Calculated properties

detailed balance with unit sticking on RPBE//rev-vdW-DF2 predicts that CH2CNH/TaSi2(10-12) (Si-terminated) (remark: the same calculation in rev-vdW-DF2 missed its lab check on binding energies) has a log10(k_des/s⁻¹) at 200 °C of 4.4, a log10(k_des/s⁻¹) at 300 °C of 6.9 and a log10(k_des/s⁻¹) at 400 °C of 8.6.
r2SCAN+rVV10//rev-vdW-DF2 predicts that MoOCl3* + Si(CH3)3* → MoOCl2* + SiCl(CH3)3* on Mo(110) (remark: this method puts whole depositions too far uphill) has a surface reaction energy ΔE, each adsorbate in its own cell of 1.51 eV.
r2SCAN ΔSCF on r2SCAN+rVV10 geometries gives a Cl atom (in Cl3Hf; bonded to Hf; accepting an H bond from O; one of 3 alike) of the adsorbed product of the step O-H* + HfCl4 → O-HfCl3* + HCl on hydroxylated rutile SnO2(110), with 4.7 terminal OH and 4.7 bridging OH per nm² (at a coverage of 0.78/nm²) (remark: its lab check passed, but had no case like this; the product may have lower forms) a BE(Cl 2p3/2) relative to E_vac of the surface prior to adsorption (single-line experimental calibration) of 203.79 eV.
RPBE on rescaled rev-vdW-DF2 geometries predicts that Ag in place of one Cu atom in the top plane of the Cu(100) surface (remark: the same calculation in rev-vdW-DF2 missed its lab check on pure metals) has an Ag_Cu defect formation energy with chemical potentials from solid Ag and solid Cu of -0.16 eV and an E_seg (vs. equivalent site 5.4 Å deep, negative when this site is preferred) of -0.57 eV.
harmonic transition-state theory on r2SCAN+rVV10//rev-vdW-DF2 gives SiFCH3(a) → CH3(a) + SiF(a) at the Si-terminated WSi2(112) surface, tetragonal polymorph (remark: the same calculation in rev-vdW-DF2 missed its lab check on barriers; the surface itself rearranges) a log10 of the reverse rate constant in s⁻¹ at 300 °C, per site at unit coverages of 0.7.
scalar-relativistic MP2 gives an isolated neutral Tl–Pb atom pair (lowest-energy electronic solution found, vs. two non-interacting atoms) (remark: not checked against measurements; lacks spin-orbit coupling, which matters here) a potential energy of interaction with the atoms 2 Å apart of 4.500 eV, a potential energy of interaction with the atoms 2.2 Å apart of 1.004 eV, a potential energy of interaction with the atoms 2.4 Å apart of -0.830 eV and a potential energy of interaction with the atoms 2.6 Å apart of -1.620 eV.
scalar-relativistic LDA gives an isolated neutral Ca–I atom pair (lowest-energy electronic solution found, vs. two non-interacting atoms) (remark: not checked against measurements) a potential energy of interaction with the atoms 0.6 Å apart of 1035.5 eV, a potential energy of interaction with the atoms 0.7 Å apart of 618.0 eV, a potential energy of interaction with the atoms 0.8 Å apart of 395.6 eV, a potential energy of interaction with the atoms 0.9 Å apart of 264.8 eV, a potential energy of interaction with the atoms 1 Å apart of 181.9 eV and a potential energy of interaction with the atoms 1.1 Å apart of 125.3 eV.
PBE0-D3(BJ)//ωB97X-D3(BJ) gives the gas-phase bond fission of CrO2F2 yielding CrO2F + F (remark: not checked against measurements; the double hybrid and the other functionals disagree) a bond cleavage energy at 0 K of 4.14 eV.